First-principles data

Si-I, Mn<sub>Si</sub> defect, charge -1, spin 2, about Cs symmetry, nucleus: Si with 4 Si at 2.33 to 2.36 Å, 3.89 Å from the atom with the most spin, mean of 2 alike / r2SCAN on HSE06 geometries (remark: may be spin-contaminated; the isotropic part lacks core polarization) / isotropic ²⁹Si hyperfine coupling a: -6.66 MHz / axial ²⁹Si hyperfine coupling b (A∥ = a + 2b): -0.62 MHz